La2O2Se (I4/mmm) by r²SCAN (remark: without LO-TO splitting) => highest phonon wavenumber at q = 0 (without LO–TO splitting) 447 cm⁻¹
CsNb₃Te₆ (P1̄, no. 2), wavelength: 555, thickness: 200 by r²SCAN (remark: only rough, in a semimetal) => ratio of the second-largest to the largest principal plasma energy 0.41
TaNbO₄Cl₂ (P2₁/m, no. 11) by r2SCAN+rVV10 => enthalpy of formation -2.60 eV per atom
NbO₂(OCN) (P2₁/m, no. 11) by r2SCAN+rVV10 => lowest optic-mode frequency ω_opt,min -16 cm⁻¹, top of the phonon spectrum at Γ with the LO–TO correction applied 2358 cm⁻¹
Th₂PaPt₄ (I4̄2d, no. 122) by GGA-PBE => enthalpy of formation -1.10 eV per atom
AlPS4 (I222) by r2SCAN+rVV10 => enthalpy of formation -0.68 eV per atom
Li2CdGe (F-43m) by r²SCAN => enthalpy of formation -0.32 eV per atom
SrCaO₂ (R3̄m, no. 166) by DD-r2SCANH with spin-orbit coupling => computed band gap 6.27 eV